When a neutral B atom on In's site in clean InN(0001)-(2×2) surface with In adatoms (1.30 nm² slab cell) is calculated with r²SCAN+rVV10 (remark: this method missed its lab check; its electronic state is in doubt), the segregation energy, E(atomic layer 3) − E(atomic layer 5) is -0.24 eV.